With r²SCAN, we obtain for Ti2NbSiGe5 in C2, #5 a volume of 15.6 Å³/atom.

With PET-MAD-S 1.6 (machine-learned potential), we obtain for BaAg2ZnSb in Imm2, #44 a volume of 25.0 Å³/atom.

Calculations on Cs2RbFe2F7 in I4/mmm with PBE+U yield a volume of 18.2 Å³/atom.

With SCAN+rVV10, we obtain for ZrTa2SnSe8 in P2/m, #10 (+1% uniaxial strain along [010]) (remark: doubtful: the cells may differ in a second way, such as a distortion that only some of them made, so their differences needn't come from the stated change) a volume of 25.0 Å³/atom.

Calculations on PbBeSSe in Cm, #8 with PBEsol yield a volume of 23.5 Å³/atom.

With BEEF-vdW, we obtain for BaMgIn3 in I-4m2, #119 a volume of 31.0 Å³/atom.

Calculations on Au2GaSn2 in Cmc21, #36 (+2.4% uniaxial strain along [010]) with r²SCAN yield a volume of 24.2 Å³/atom.

Calculations on PtIrGeSi in Pm, #6 with PET-OMAD-S (machine-learned potential) yield a volume of 15.1 Å³/atom.

With r²SCAN, we obtain for La2FeO4 in I4/mmm, #139 (remark: doubtful) a volume of 13.6 Å³/atom.

Calculations on Ag2LiSbTe4 in I-42m, #121 with PET-OMAD-S+D3(BJ) (machine-learned potential) yield a volume of 30.4 Å³/atom.

With r²SCAN, we obtain for InGa5P2As4 in Pm, #6 (+1.2% biaxial strain in the (001) plane) a volume of 23.2 Å³/atom.

Calculations on MgLa3Fe in Pm-3m with rSCAN yield a volume of 30.4 Å³/atom.